DFT results

| compound | space group | theory | remark | energy per atom referenced to the Ima2 structure [meV/atom] |
|---|---|---|---|---|
| rutile-type silicon dioxide | - | LAK | doubtful: it includes the strain energy of another functional's geometry | 189.7 |
| beta-quartz GeO2 | P6222 | LAK | doubtful: it includes the strain energy of another functional's geometry | 30.47 |
| orthorhombic zinc germanium dinitride | Pna21, no. 33 | revPBE | - | -403.8 |